Simulation summary

With r2SCAN + T-matrix and Boltzmann transport, we obtain for Ir_Zn in GaInZnO4 [R3m, No. 160] (ordered model, q = +3, n_def = 1×10²⁰ cm⁻³, T = 300 K, BTE-RTA without phonon-carrier scattering) (remark: this method missed its lab check on dopants that give free carriers; the defect's scattering is probably a little low; the real, disordered material conducts heat much less well) a phonon frequency (below which 50% of the heat is carried) of 1.3 THz and a phonon mean free path (below which 50% of the heat is carried) of 280 nm.

With r2SCAN+rVV10, we obtain for the band of the symmetric N-H stretch of weakly hydrogen-bonded NH2 bonded to Si (5 modes per cell) at the reacting site before the step Ru(dmbd)(CO)3 → Ru(dmbd)(CO)2* + CO (dmbd = 2,3-dimethylbutadiene) on β-phase Si3N4 (0001) surface with areal densities of 6.0 NH2/nm² and 6.0 NH/nm² (lateral cell size 1.5 nm²) (remark: such values missed their lab check in r2SCAN+rVV10; rough for a hydrogen-bonded group) an anharmonic wavenumber (Morse estimate) of 3339 cm-1.

Calculations on Co_2/bixbyite-In2O3(111) (bare) (lowest-energy configuration found, surface reaction allowed) with r2SCAN+rVV10 (remark: this method missed its lab check; it reacts with the surface, and a lower structure may well be missing; the reference is hcp Co, though this method puts fcc lower) yield an energy per atom relative to the bulk metal of 1.39 eV.

Calculations on Te_Se in wurtzite CdSe [P63mc, No. 186] with r2SCAN+rVV10 yield a Bader charge of the Te atom (defect charge 0) of -0.61 e.

Calculations on an O atom (bonded to 3 Ga; 3.66 Å from the defect) at an O vacancy (charge +2; the missing O was bonded to 1 In and 2 Ga; nearest metals Ga at 2.1 Å, In at 2.3 Å, Ga at 3.1 Å, Ga at 3.5 Å and In at 3.6 Å) in amorphous indium gallium oxide with an atomic In:Ga ratio of 1:5 with r2SCAN (remark: such values missed their lab check; a learned potential made the glass) yield a quadrupole coupling C_Q of ¹⁷O of -5.15 MHz and a field-gradient asymmetry η of 0.71.

With HSE06 on r2SCAN geometries, we obtain for an In atom (bonded to 6 O at 2.07 to 2.38 Å) in amorphous indium gallium zinc oxide with an atomic ratio of In:Ga:Zn = 1:2:1 (melt-quench model no. 6, without defects) (remark: such values missed their lab check, which had only other elements; a learned potential made the glass) a quadrupole coupling C_Q of ¹¹⁵In of -228 MHz.

Calculations on the reaction OH* → H* + O* on Al/Cu-terminated θ-CuAl2(101) with rev-vdW-DF2 (remark: this method missed its lab check) yield an activation barrier from the adsorbed reactant of 0.82 eV.

Calculations on an intermediate formed when AlF3 undergoes gas-phase ligand exchange with In(CH3)3 to yield Al(CH3)F2 and In(CH3)2F (spin singlet, original and newly formed bonds coexisting) with r2SCAN-D4//ωB97X-D3(BJ) (remark: not checked against measurements) yield an enthalpy at 298 K relative to the separated reactants of -144.2 kJ/mol.

Calculations on Ag_Si in zinc-blende Si0.5Ge0.5 (atomically ordered alloy, net magnetization 2 μB/cell (q = -1), 1 μB/cell (q = -2)) with HSE06 (remark: the spin is unsure; such values missed their lab check) yield a relaxation energy (charge -1, from the geometry of charge -2) of 0.11 eV, a Huang Rhys factor (charge -1, from the geometry of charge -2) of 7.0, an effective phonon energy (charge -1, along the -1/-2 configuration coordinate) of 16 meV, a relaxation energy (charge -2, from the geometry of charge -1) of 0.10 eV, a Huang Rhys factor (charge -2, from the geometry of charge -1) of 6.9 and an effective phonon energy (charge -2, along the -1/-2 configuration coordinate) of 15 meV.

With r2SCAN, we obtain for Al2Pt [Fm-3m, No. 225] (C1 (fluorite) structure, fully relaxed tensile deformation in the [221] direction) a transverse strain (along [1-10], at 1% tensile strain) of -0.3 %, a transverse strain (along [1-10], at 2.5% tensile strain) of -0.7 %, a transverse strain (along [1-10], at 5% tensile strain) of -1.2 %, a transverse strain (along [1-10], at 7.5% tensile strain) of -1.7 % and a transverse strain (along [1-10], at 10% tensile strain) of -1.6 %.

With r2SCAN, we obtain for F-43m AlAs containing 3.4×10²⁰ cm⁻³ of C_As defects (1.56% of As sites) (periodic charge-neutral doping, pristine r2SCAN lattice constants, SOC not included) (remark: not checked against measurements) a number of free holes per dopant of 1.

With r2SCAN, we obtain for the B_Si–C_Si pair in 4H-SiC [P63mc, No. 186] (4H polytype, charge 0, C1 symmetry, local vibrational mode: the 3rd highest of 5 found about its light atoms, mostly of atoms other than the defect's C and B, in a phonon gap) (remark: its lab check passed, but had no case like this; further local modes may be missing) an isotope shift of the harmonic wavenumber (¹⁰B in place of ¹¹B at the defect's B) of 1.2 cm-1 and an isotope shift of the harmonic wavenumber (¹³C in place of ¹²C at a C 1.64 Å from the defect's B) of -11.6 cm-1.

With r2SCAN+rVV10, we obtain for the reaction Si-O + H2 → Si-H + H-O of one molecule with one Si-O bond in La2Si2O7 with an amorphous structure (one bond selected for low product energy, r = 1.64 Å, CN(attacked Si) = 4 O, CN(leaving O) = 1 Si + 2 La, angles to the bond at the leaving atom 96° and 108°) (remark: barely checked against measurements; a learned potential made the glass; other bonds change too; probably about 0.2 eV too low, to judge by coupled cluster on molecules; the search is unsure in glasses with a metal; the highest of 3 saddles; includes the molecule's move from another atom, where it may react more easily; a higher saddle may lie on the way) an activation barrier (from the molecule's lowest state beside the bond) of 1.22 eV.

With r2SCAN+rVV10, we obtain for Co_4 cluster on TiN(111) with a full O termination in N lattice positions, H on every third O (remark: an idealized termination; this method missed its lab check; reactions weren't searched for, so a lower one may exist) an energy of a form that breaks surface bonds, relative to the lowest intact form of -2.55 eV.

Calculations on the O atom (of those within 4 Å) whose 1s level changes most at an O vacancy holding one H (charge -1; with two electrons trapped on metals) in amorphous indium gallium oxide with an atomic In:Ga ratio of 2:1 with r2SCAN ΔSCF (remark: not checked against measurements; a learned potential made the glass; without the cell's charged background, about 0.2 eV higher per unit of positive charge; most sites may ionize in a larger cell; some sites aren't minima in HSE06; some sites include a lasting rearrangement of the glass; most sites are probably less stable than at charge +1) yield a core-level O 1s binding-energy shift (relative to its element's mean in the defect-free film, mean over the 5 sites where it's bonded to 1 In and 2 Ga) of 0.03 eV.

With r2SCAN, we obtain for an extra Mg atom in hydrogenated amorphous carbon (a-C:H) with 36% H (mean over cells' lowest sites) (remark: not checked against measurements; the glass is a bond-switching model; charge or spin leaves the guest in some cells; inside a band) a transition level above valence band (+2/+1) of -0.44 eV.